Computed values

[r²SCAN] tetragonal Co3FeZn4 (space group No. 123), (001) in-plane biaxial strain of -3% (remark: doubtful: the run may have ended in a false, metastable or unconverged electronic or spin state): near-Fermi-level density of states (DOS, window half-width ≈ 0.2 eV) = 0.711 states/eV per atom, spin polarisation of the electronic states near the Fermi level = -59.16 %, maximum site-projected spin moment = 2.687 Bohr magnetons, strain-induced change in total energy = 23.18 meV per atom, mean in-plane stress (negative in compression) = 2.224 GPa
[PET-OMAD-S (machine-learned potential)] hexagonal CdPbSe2 (space group No. 186), -3% uniaxial deformation along [11-20]: strain-induced change in total energy = 2.523 meV per atom, axial stress under uniaxial loading (tensile positive) = -0.930 GPa